Sn2SiGeO8 in Immm | r2SCAN+rVV10 | calculated bandgap energy: 2.4 eV